First-principles data

Q: What does harmonic transition-state theory on rev-vdW-DF2 give for dissociation of adsorbed SiBrCH3 into SiCH3* and Br* on Si-terminated C54 TiSi2(111) (remark: this method missed its lab check on barriers)?
A: The lg(k_fwd/s⁻¹) at 200 °C is 9.0, the lg(k_fwd/s⁻¹) at 300 °C is 9.7, the lg(k_fwd/s⁻¹) at 400 °C is 10.2 and the base-10 logarithm of the per-site reverse rate constant in s⁻¹ at 300 °C and unit coverages is 9.2.

Task: estimate the rev-vdW-DF2//r2SCAN+rVV10 result for the etch step *NbO + *Cl → NbOCl(g) (the Nb is an adatom, and takes Cl from the terrace) on Nb(110) with its terrace covered by 4.9 Cl per nm² (1.23 nm² surface cell) (remark: not checked against measurements; its electronic state is in doubt; the open-shell product is less sure).
Answer: ΔE_r for forming the separated products 5.28 eV

Q: What does r²SCAN give for a Ga atom (bonded to 5 O at 1.85 to 2.24 Å) in In-Ga-Zn oxide (amorphous, 1:3:2 metal atomic ratio) (undefected host, quenched structure no. 2) (remark: such values missed their lab check; a learned potential made the glass)?
A: The ⁷¹Ga quadrupole coupling constant (C_Q) is -16.6 MHz and the quadrupolar asymmetry parameter η_Q is 0.78.

Q: What does r²SCAN give for an In atom (bonded to 6 O; 2.60 Å from the defect) at interstitial H (charge -1; as a hydroxyl; nearest metals Zn at 2.2 Å, In at 2.4 Å, In at 2.6 Å, In at 2.7 Å and Ga at 3.0 Å) in In-Ga-Zn oxide (amorphous, 3:1:2 metal atomic ratio) (remark: not checked against measurements; a learned potential made the glass; metals trap two of the electrons, and in HSE06 such forms are almost never as stable as charge +1; without the cell's charged background, about 0.2 eV higher per unit of positive charge; with the core hole its sign may differ)?
A: The initial-state In 1s binding energy relative to the average for indium in the defect-free film is -0.32 eV and the defect-induced initial-state shift in the In 1s binding energy of the same atom is -0.26 eV.

Q: What does rev-vdW-DF2//r2SCAN+rVV10 give for the etch reaction MgCl2(s) + 2 HI(g) → MgI2(g) + 2 HCl(g) of bulk MgCl2 in R-3m (remark: only r2SCAN+rVV10 has a lab check's verdict)?
A: The overall reaction energy per atom removed is 2.33 eV.

Q: What does DD-RSH-CAM give for a P substitutional on N in gallium mononitride (remark: this charge state isn't settled)?
A: The closest phosphorus–gallium distance, charge state 0 is 2.19 Å and the distance of the P atom from the lattice site, charge 0 is 0.04 Å.

Q: What does r2SCAN+rVV10 give for PCl3 on amorphous SiO2 with 4.1 OH/nm² (intact molecule, surface coverage 0.69 nm^-2) (remark: one small patch, and a learned potential made the glass; the surface is metastable, as it has a lower form)?
A: The deformation energy of the substrate is 0.02 eV, the adsorbate deformation energy is 0.01 eV, the adsorbate-surface interaction energy E_int at the adsorbed geometry is -0.66 eV, the ΔE_c,nl on adsorption (nonlocal dispersion term) is -0.39 eV, the zero-point vibrational energy difference upon adsorption is 0.01 eV and the highest harmonic wavenumber of the adsorbate is 504 cm-1.

Task: estimate the r2SCAN molecular dynamics result for one impact of a neutral 6.8 eV Xe atom on clean (111) surface of platinum (incidence angle 30° from the surface normal, impact parameters 1.38 and 1.69 Å to two top-layer Pt atoms, slab at 0 K, depth measured from the topmost host atom, positive inward) (remark: one trajectory, not a mean).
Answer: potential energy change at 376.7 fs 1.01 eV and potential energy change at 418.7 fs 1.44 eV

Q: What does ωB97X-D3(BJ) give for gaseous AlH2(CH3)?
A: The electric dipole moment is 0.82 D.

Q: What does r2SCAN with semicore states give for an O atom (bonded to 2 In and 2 Zn at 1.93 to 2.15 Å) in amorphous In-Zn oxide (In:Zn = 1:1) (defect-free, quenched sample 3) (remark: such values missed their lab check; a learned potential made the glass)?
A: The oxygen-17 quadrupolar coupling C_Q is 2.76 MHz.

Task: estimate the r2SCAN+rVV10 result for the reaction O-H* + Hf(NMe2)4 → O-Hf(NMe2)3* + HNMe2 (Hf(NMe2)4 = tetrakis(dimethylamido)hafnium) at a full inhibitor layer of ethanol (bound by EtOH + OH* → C2H5O* + H2O; 5.6 per nm²), less one molecule per cell, on OH-covered Cu2O(100) (5.6 bridging OH per nm²), a model for native Cu oxide (1.43 nm² supercell).
Answer: d_TS(H–N), reacting atoms 1.11 Å, d_TS(Hf–O), reacting atoms 3.00 Å, d_TS(O–H), reacting atoms 1.45 Å and d_TS(Hf–N), reacting atoms 2.20 Å

Task: estimate the GGA-PBEsol result for the Ru adatom on Al-terminated CsCl-type RuAl(210) (ideal cut, lowest-energy termination) (remark: not checked against measurements; its lowest form is Ru on Al's site plus Al adatom; uses lower magnetic states in which it wasn't relaxed).
Answer: effective formation energy at 300 °C relative to the stoichiometric bulk crystal 1.19 eV

Q: What does transition-state theory on RPBE//r2SCAN+rVV10 give for the reaction N-H* + WCl5 → N-WCl4* + HCl (first ligand exchange) on beta-Si3N4 (0001) surface, 6.0 NH2/nm² + 6.0 NH/nm² (1.50 nm² surface cell) (remark: r2SCAN+rVV10 missed its lab check on barriers; a lower path may exist)?
A: The log10 of the reaction rate per free site in s⁻¹ from the gas at 1 Torr and 400 °C is -6.5.

Q: What does one-shot HSE06 on r2SCAN+rVV10 orbitals and geometries give for a polar o-phase (Pca21) HfO2 (100) film with 8 layers of metal ions and vacuum on both sides (polar c direction, relaxed lateral lattice parameters, as-cut area basis, both faces bare) (remark: not checked against measurements; the k-mesh can miss a band edge)?
A: The E_vac − E_VBM averaged over both surfaces is 8.82 eV, the EA (average of both surfaces) is 2.94 eV and the calculated band gap (counting any surface states) is 5.88 eV.

Q: What does ωB97X-D3(BJ) give for gaseous Zn(SiF2CH3)(CH3)?
A: The electric dipole moment is 2.41 D.

Q: What does r²SCAN give for the Σ11 (110) twist grain boundary in fcc Cu (remark: not checked against measurements)?
A: The W_sep is 2.87 J m-2.

Task: estimate the ωB97M-V without VV10//ωB97X-D3(BJ) result for gaseous ReCl (name: rhenium monochloride) (remark: not checked against measurements; a ground state's spin is unsure).
Answer: α_iso (static, electronic) 10.7 Å^3

Task: estimate the rev-vdW-DF2 result for BH2F adsorbed on Mo(111).
Answer: ΔE_ZPE,ads 0 eV, net Bader charge of the adsorbate -0.91 e, adsorbate-induced work function change, one adsorbate per 1.2 nm² 0.11 eV and highest harmonic vibrational frequency of the adsorbate 1778 cm-1

Q: What does r2SCAN+rVV10 give for dicarbonyl(methylcyclopentadienyl)(nitrosyl)molybdenum adsorbed on a full inhibitor layer of bis(dimethylamino)dimethylsilane (bound by SiMe2(NMe2)2 + H* → SiC4H12N* + C2H7N; 1.8 per nm²) on amorphous Al2O3 with 7.2 OH per nm² (1.11 nm² cell) (remark: one patch of a glass that a learned potential made; the slab has a lower form)?
A: The nearest-neighbour distance from the molecule's O to surface H is 2.09 Å, the z(Mo, precursor) − z(top heavy atom, undisturbed layer) is 1.5 Å and the Q_Bader(adsorbate) is -0.02 e.

Q: What does r²SCAN give for O at an interstitial site in amorphous In-Ga-Zn oxide (In:Ga:Zn = 2:3:1 at. ratio) (at a site where it rests at charge 0 as a peroxide ion, with O bonded to Ga at 1.91 Å, In at 2.13 Å, and O bonded to Zn at 2.05 Å, In at 2.25 Å, In at 2.62 Å) (remark: a learned potential made the glass; not checked against measurements, and a related check on crystals missed; a single hole may be bound too weakly; one site in one model)?
A: The effective Hubbard correlation energy U of the defect is -0.29 eV.

Task: estimate the r²SCAN result for H at the (11-21)[1-100] symmetric tilt grain boundary in hcp Ru (most stable site, one solute atom per 0.84 nm²).
Answer: nearest Ru neighbour distance from the H solute 1.86 Å, q_Bader of the H solute -0.22 e and Voronoi atomic volume of segregated H 7.4 Å^3

Task: estimate the r2SCAN-D4/SMD//B3LYP-D4 result for the reaction of OH⁻ with Ge(OSiH3)3-SiH3 in water, breaking the Ge–Si bond (cluster model of native-oxide-covered SiGe) (3 added explicit waters, c(etchant) = 1 mol/L, along the associative path) (remark: this method missed its lab check; ωB97M-V's barriers for Ge and SiGe are far above those from measured etch rates).
Answer: Gibbs free energy barrier at 25 °C (largest rise from the reactants or any preceding minimum) 109.6 kJ/mol and log10 of the Eyring rate constant per bond (s⁻¹) at 25 °C and 1 M etchant -6.4

Q: What does r²SCAN give for Ag substituting for Al at the Σ3 (112)[1-10] symmetric tilt grain boundary in CsCl-type NiAl (substituting for Al 1.3 Å from the boundary plane, one solute atom per 0.80 nm²) (remark: not checked against measurements)?
A: The energy of the segregated solute minus that of the solute on a substitutional site in bulk NiAl is -0.40 eV.

Task: estimate the LAK on r2SCAN geometries result for an O atom (bonded to 3 In and 1 Ga; to 2 In and 1 Ga without the defect; 3.18 Å from the defect) at interstitial H (charge -1; as H on metal; nearest metals Ga at 1.6 Å, In at 2.7 Å, Zn at 2.8 Å, In at 3.1 Å and Ga at 3.5 Å) in In-Ga-Zn oxide (amorphous, 2:2:1 metal atomic ratio) (remark: such values missed their lab check; a learned potential made the glass; usually not the lowest form at this charge; includes a lasting rearrangement of the glass).
Answer: oxygen-17 quadrupolar coupling C_Q 3.42 MHz